First-principles data

## Ni2MnFe [#123], 1 + 1 superlattice
DFT-PBEsol results
remark: not the ground state
ρ: 8.860 g/cm^3
average nearest-neighbour interatomic distance: 2.459 angstrom
a: 3.477 angstrom
lattice constant c: 3.537 angstrom
average nearest-neighbor distance around Fe (CN = 12): 2.473 angstrom
average nearest-neighbor distance around Mn (CN = 12): 2.473 angstrom

## Ti3Au [#123]
WC results
electronic density of states near the Fermi level (within about 0.4 eV): 1.022 states/eV per atom

## FeCoNi2 [#123]
DFT-PBEsol results
electronic density of states near the Fermi level (within about 0.4 eV): 0.841 states/eV per atom
spin polarisation in the vicinity of the Fermi level: -44.44 %
max. atomic spin moment ms: 2.697 μB

## MnZnMo2O8 [#3], 1 + 1 superlattice
DFT (LDA) results
net magnetization: 0.4 μ_B/atom

## SrNiAu2 [#160]
vdW-DF-cx results
remark: doubtful: the average over energy may be far from the value at the Fermi level itself, and can even change the other way
electronic density of states near the Fermi level (within about 0.4 eV): 0.632 states/eV per atom

## HfZrTi2Te8 [#11], 2 + 2 superlattice
OFR2 results
remark: doubtful: the k-mesh, or the interpolation on it, may be too coarse
electronic density of states near the Fermi level (within about 0.4 eV): 0.421 states/eV per atom

## wolframite-type scandium niobate
DFT-r2SCAN results
ΔHf: -3.4 eV per atom

## Hf2Nb2C2SeS [#187], 1 + 1 superlattice
WC results
electronic density of states near the Fermi level (within about 0.4 eV): 0.378 states/eV per atom

## Ca2MgBeSb2H2 [#156], 1 + 1 superlattice
DFT-HSE06 results
V/N: 20 Å³/atom

## PbZnSeTe, sheet, two layers, turned 180°, Se over Zn
DFT (LDA) results
theoretical min. direct gap: 0.996 eV

## Pt2Al [#139]
PET-OMat-S (machine-learned potential) results
single-crystal elastic constant C44: 65.87 GPa
Poisson's ratio (Voigt–Reuss–Hill average): 0.351
polycrystalline P-wave velocity: 4.298 km s⁻¹
polycrystalline shear wave velocity: 2.057 km s⁻¹
Debye characteristic temperature from elastic data: 279.8 K

## LaYTa2O8 [#8], 2 + 2 superlattice
DFT-HSE06 results
ρ: 7.402 g/cm^3
average nearest-neighbour interatomic distance: 2.007 angstrom
a: 14.99 angstrom
b-axis length: 3.892 angstrom
lattice constant c: 11.04 angstrom
angle β between the conventional lattice vectors a and c: 90.34 degrees